Simulation summary

Within r2SCAN+rVV10, BiSbTe2S in R3m, no. 160 is found to have a largest principal value of the r2SCAN BTE lattice thermal conductivity tensor at 300 K of 1.95 W/mK. Within r²SCAN, SrCaSn in Pnma, no. 62 is found to have a largest principal value of the r2SCAN BTE lattice thermal conductivity tensor at 300 K of 2.22 W/mK.